Calculations on Ca6PtAg [Amm2] (+0.75% uniaxial strain along [010]) with DFT (r2SCAN) yield an average DOS within approximately ±0.2 eV of the Fermi level of 0.708 states/eV per atom, an E_strain of 0.102 meV/atom and a uniaxial stress (+ tensile, − compressive) of 0.205 GPa.
Calculations on tetragonal FePt2Ni [P4/mmm] (biaxial ε∥ = -0.5%, (001) plane) with DFT (PBEsol) yield an average DOS within approximately ±0.2 eV of the Fermi level of 0.899 states/eV per atom, a Fermi-surface average of vF of 3.233 10⁵ m/s, a degree of spin polarisation around EF of -54.09 %, a largest atomic spin magnetic moment of 3.159 μB, an E_strain of 0.752 meV/atom and an average of the two in-plane principal stresses (tension taken as positive) of -1.755 GPa.
With hybrid DFT (HSE06), we obtain for tetragonal HfMo5 [P4/mmm] an average DOS within approximately ±0.2 eV of the Fermi level of 0.414 states/eV per atom.
With hybrid DFT (HSE06), we obtain for hexagonal ZrNbAlC [P63mc] an average DOS within approximately ±0.2 eV of the Fermi level of 0.255 states/eV per atom.
With MS2, we obtain for tetragonal CaFe2Al3 [P4/mmm] ([110], [001] shear strain component = +2.25%) an average DOS within approximately ±0.2 eV of the Fermi level of 0.465 states/eV per atom, a degree of spin polarisation around EF of -10.34 % and a largest atomic spin magnetic moment of 2.144 μB.
Calculations on orthorhombic TaNb2Cr2Mo [Cmmm] with PBEsol+SOC yield an average DOS within approximately ±0.2 eV of the Fermi level of 0.802 states/eV per atom.
With revTPSS, we obtain for L12 Ni3Sn [Pm-3m] an average DOS within approximately ±0.2 eV of the Fermi level of 0.672 states/eV per atom and a Fermi-surface average of vF of 1.526 10⁵ m/s.
With DFT (r2SCAN), we obtain for Co4Al3Ge [P4/mmm] (-1% biaxial strain in the (001) plane) an average DOS within approximately ±0.2 eV of the Fermi level of 0.314 states/eV per atom, a degree of spin polarisation around EF of 53.82 %, a largest atomic spin magnetic moment of 0.783 μB, an E_strain of 2.148 meV/atom and an average of the two in-plane principal stresses (tension taken as positive) of -3.076 GPa.
With DFT (r2SCAN), we obtain for hexagonal YTi3 [P63/mmc] an average DOS within approximately ±0.2 eV of the Fermi level of 1.163 states/eV per atom.
Calculations on tetragonal NbZn2Ga [P4/mmm] (uniaxially strained by -1.5% along [100]) with DFT (r2SCAN) yield an average DOS within approximately ±0.2 eV of the Fermi level of 0.196 states/eV per atom, a Fermi-surface average of vF of 8.008 10⁵ m/s, an E_strain of 2.311 meV/atom and a uniaxial stress (+ tensile, − compressive) of -3.140 GPa.
Calculations on orthorhombic TiWPtAl3 [Amm2] with HISS yield an average DOS within approximately ±0.2 eV of the Fermi level of 0.213 states/eV per atom.
With DFT (PBEsol), we obtain for hexagonal MnIn [P6/mmm] (uniaxially strained by -1% along [11-20]) an average DOS within approximately ±0.2 eV of the Fermi level of 1.034 states/eV per atom, a degree of spin polarisation around EF of -49.44 %, a largest atomic spin magnetic moment of 2.859 μB, an E_strain of 0.300 meV/atom and a uniaxial stress (+ tensile, − compressive) of -0.701 GPa.
Calculations on gamma-MoC [P-6m2] (biaxial ε∥ = +1%, (0001) plane) with WC+SOC yield an average DOS within approximately ±0.2 eV of the Fermi level of 0.221 states/eV per atom and a Fermi-surface average of vF of 5.549 10⁵ m/s.
With hybrid DFT (HSE06), we obtain for Mg2RhAu4 [I4/mmm] an average DOS within approximately ±0.2 eV of the Fermi level of 0.243 states/eV per atom.
Calculations on cubic NbO [Pm-3m] (at p = 7.5 GPa) with HSE03 yield an average DOS within approximately ±0.2 eV of the Fermi level of 0.276 states/eV per atom.
With r²SCAN+rVV10, we obtain for trigonal Pt3Se4Te2 [P3m1] (+1.6% strain along [11-20], no Poisson relaxation) an average DOS within approximately ±0.2 eV of the Fermi level of 0.300 states/eV per atom.
Calculations on orthorhombic SbO2At [Cmcm] (biaxial ε∥ = +2%, (001) plane) with optB88-vdW (remark: doubtful: it relaxed to a cell whose proportions differ from the given one's by over 8%) yield an average DOS within approximately ±0.2 eV of the Fermi level of 0.637 states/eV per atom, an E_strain of 5.183 meV/atom and an average of the two in-plane principal stresses (tension taken as positive) of 1.698 GPa.
With DFT (r2SCAN), we obtain for tetragonal Zr2AuAg [P4/mmm] an average DOS within approximately ±0.2 eV of the Fermi level of 1.089 states/eV per atom, a Fermi-surface average of vF of 4.539 10⁵ m/s, a direction-averaged ωp of 6.564 eV, an ab-plane unscreened plasma frequency of 6.904 eV, a bare c-axis plasma frequency ωp,c of 5.826 eV and an orientation-averaged ρλ product of 6.632 10⁻¹⁶ Ω m².
With r²SCAN+D3(BJ)-ATM, we obtain for tetragonal ZrAgGa [I4mm] an average DOS within approximately ±0.2 eV of the Fermi level of 0.370 states/eV per atom, a Fermi-surface average of vF of 5.580 10⁵ m/s, a direction-averaged ωp of 4.366 eV, an ab-plane unscreened plasma frequency of 4.665 eV, a bare c-axis plasma frequency ωp,c of 3.695 eV and an orientation-averaged ρλ product of 16.26 10⁻¹⁶ Ω m².
Calculations on NbCuB [P-62m] with DFT (r2SCAN) yield an average DOS within approximately ±0.2 eV of the Fermi level of 0.454 states/eV per atom.
With DFT (PBEsol), we obtain for tetragonal MgSc2Au [P4/mmm] an average DOS within approximately ±0.2 eV of the Fermi level of 0.894 states/eV per atom, a Fermi-surface average of vF of 3.031 10⁵ m/s, a polycrystalline shear modulus in the Voigt-Reuss-Hill approximation of 36.23 GPa, a Hill-averaged Young's modulus of 93.11 GPa, a C11 of 111.7 GPa and a C12 of 69.93 GPa.
With HSE12s, we obtain for tetragonal Zr2Ag3 [P4/nmm] an average DOS within approximately ±0.2 eV of the Fermi level of 0.526 states/eV per atom.
With DFT (PBEsol), we obtain for orthorhombic NiCo3 [Pmmm] an average DOS within approximately ±0.2 eV of the Fermi level of 1.097 states/eV per atom, a Fermi-surface average of vF of 2.899 10⁵ m/s, a degree of spin polarisation around EF of -72.88 %, a polycrystalline shear modulus in the Voigt-Reuss-Hill approximation of 111.8 GPa, a Hill-averaged Young's modulus of 290.4 GPa and a largest atomic spin magnetic moment of 1.679 μB.
Calculations on monoclinic Ge7C [Cm] with vdW-DF3-opt1 yield an average DOS within approximately ±0.2 eV of the Fermi level of 0.073 states/eV per atom.
Calculations on Ti2TaSb [P4/mmm] (on the lattice of Ti2TaBi) with DFT-LDA yield an average DOS within approximately ±0.2 eV of the Fermi level of 0.709 states/eV per atom and a Fermi-surface average of vF of 3.392 10⁵ m/s.
With DFT (PBEsol), we obtain for tetragonal Sc2Zr2FeRuCo2 [I4mm] (biaxial ε∥ = -1.2%, (001) plane) an average DOS within approximately ±0.2 eV of the Fermi level of 0.443 states/eV per atom, an E_strain of 4.574 meV/atom and an average of the two in-plane principal stresses (tension taken as positive) of -3.973 GPa.
With r²SCAN+rVV10, we obtain for tetragonal PbTe2 [I4/mcm] ([110], [001] shear strain component = +4.5%) an average DOS within approximately ±0.2 eV of the Fermi level of 0.062 states/eV per atom.
With BLYP, we obtain for rhombohedral SrNiCuZn [R3m] an average DOS within approximately ±0.2 eV of the Fermi level of 0.526 states/eV per atom and a Fermi-surface average of vF of 5.101 10⁵ m/s.
Calculations on Zr6PtIn [Pm-3] with WC yield an average DOS within approximately ±0.2 eV of the Fermi level of 1.169 states/eV per atom.
Calculations on tetragonal RaAu2I6 [I4/mmm] with DFT (PBEsol) yield an average DOS within approximately ±0.2 eV of the Fermi level of 0.386 states/eV per atom, a polycrystalline shear modulus in the Voigt-Reuss-Hill approximation of 9.05 GPa, a Hill-averaged Young's modulus of 24.74 GPa, a polycrystalline Poisson's ratio ν (Hill average) of 0.368, a longitudinal acoustic velocity (polycrystalline average) of 2.488 km/s and an isotropic aggregate VS of 1.138 km/s.
With DFT (r2SCAN), we obtain for cubic Ag3AsSe4 [P-43m] (remark: doubtful) an average DOS within approximately ±0.2 eV of the Fermi level of 0.353 states/eV per atom.
With hybrid DFT (HSE06), we obtain for tetragonal TiV5W2 [I4/mmm] an average DOS within approximately ±0.2 eV of the Fermi level of 1.078 states/eV per atom.